Computed values

With r2SCAN on HSE06 geometries, we obtain for N_{Si} in diamond cubic silicon (charge 0, spin 1/2, about C3v symmetry, nucleus: Si with 4 Si at 2.35 to 2.36 Å, 5.83 Å from the atom with the most spin, mean of 3 alike) (remark: the isotropic part lacks core polarization) a Si-29 contact hyperfine constant of -18.7 MHz and a ²⁹Si anisotropic HFCC A_aniso (A∥ = A_iso + 2A_aniso) of -2.00 MHz. With r2SCAN meta-GGA, we obtain for W_{Si} in 4H-silicon carbide (in its lowest form at each charge) (remark: not checked against measurements) a defect relaxation volume in charge state +1 at EF = E_VBM of 6.6 Å3, a relaxation volume ΔV_rel of the +1 charge state, Fermi energy at the conduction band edge of 6.9 Å3, a slope of defect formation energy vs. (001) biaxial tensile strain, charge state +1, Fermi level at VBM of -243 meV/%, a lowest slope of formation energy vs. tensile strain among defect orientations, uniaxial stress along [100], charge +1, Fermi level at the valence band maximum of -106 meV/% and a maximum strain derivative of the defect formation energy over orientations, uniaxial tension along [100], charge state +1, Fermi level at the VBM of -81 meV/%. With PBEsol ΔSCF on r2SCAN+rVV10 geometries, we obtain for a Si atom (bonded to 2 F, and to N of the surface) of intact adsorbed SiF2 on Si3N4(0001) (β phase, NH2: 6.0 nm⁻², NH: 6.0 nm⁻²) (coverage 0.67 per nm²) (remark: not checked against measurements; at best metastable, as a reacted form is lower) a Si 2p3/2 XPS peak shift in binding energy, referenced to Si with 2 bonded F neighbours in SiF2 vapour of -4.83 eV. Calculations on the gas-phase ligand exchange PtF6 + Si2H6 → PtHF5 + SiH3SiH2F with ωB97X-D3(BJ) yield a r(Pt–F) of the reacting bond in the first reactant of 1.82 Å, a Mayer bond order in reactant 1 of the Pt–F bond involved in the reaction of 0.93, a Hirshfeld charge of Pt in the first reactant of 1.05 e, a second reactant's reacting Si–H bond length of 1.49 Å, a Mayer bond order (MBO) of the reactive Si–H bond in the second reactant of 0.95 and a reaction-site Si charge in the second reactant from Hirshfeld population analysis of 0.2 e. With r2SCAN meta-GGA, we obtain for an O atom (bonded to 2 In and 2 Zn; 3.31 Å from the defect) at an O vacancy holding one H (charge +1; as H on metal; the missing O was bonded to 1 Ga and 2 Zn; nearest metals Ga at 1.9 Å, Zn at 2.0 Å, Zn at 2.3 Å, In at 3.0 Å and Ga at 3.4 Å) in a-In–Ga–Zn–O with cation ratio In:Ga:Zn = 5:1:3 (remark: such values missed their lab check; a learned potential made the glass) a ¹⁷O QCC (C_Q) of 1.65 MHz and an EFG tensor asymmetry of 0.74. With a collision-limit estimate on ωB97M-V//PBE0-D3(BJ), we obtain for the gas-phase reaction MoBr → Mo + Br (remark: not checked against measurements) a maximum possible log10 k∞ at 200 °C, k∞ in s⁻¹ of -20.1, a maximum possible log10 k∞ at 300 °C, k∞ in s⁻¹ of -14.1 and a maximum possible log10 k∞ at 400 °C, k∞ in s⁻¹ of -9.9. With r2SCAN meta-GGA, we obtain for an O atom (neighbours Ga at 1.86 Å (which has 4 O), Ga at 1.99 Å (5 O), Zn at 2.04 Å (4 O), Zn at 2.47 Å (4 O); 2.45 Å from the defect) at an O vacancy holding one H (charge +1; as H on metal; the missing O was bonded to 1 Ga and 3 Zn; nearest metals Ga at 1.8 Å, Zn at 2.1 Å, Zn at 2.3 Å, Zn at 2.8 Å and Zn at 2.9 Å) in a-InGaZnO4 obtained at a quenching rate of 270 K ps⁻¹ (remark: not checked against measurements; a learned potential made the glass; without the cell's charged background, about 0.2 eV higher per unit of positive charge; with the core hole its sign may differ) an O 1s XPS binding energy shift (initial-state approximation) referenced to the mean of all O sites in the defect-free film of 0.35 eV and an O 1s binding energy shift in the initial-state approximation, relative to the same atom without the defect of 0.74 eV. With harmonic transition-state theory on optB88-vdW//rev-vdW-DF2, we obtain for splitting of chemisorbed SiClF2 into adsorbed SiF2 and a chlorine adatom on Si-terminated C54-type TiSi2(111) (remark: the same calculation in rev-vdW-DF2 missed its lab check on barriers; the saddle has no imaginary mode on a rigid slab) a log10 k_fwd (s⁻¹) at 200 °C of 9.3, a log10 k_fwd (s⁻¹) at 300 °C of 9.9, a log10 k_fwd (s⁻¹) at 400 °C of 10.3 and a log10 of the reverse rate coefficient in s⁻¹ per surface site at 300 °C, for unit coverages of the reacting species of 11.8.